Computed values

Crystal, Symmetry, System, Functional, Energy relative to the β-tin structure [meV/atom]
bct elemental tin, I4/mmm, input symmetry Immm, MACE-MPA-0 (machine-learned potential), 33.41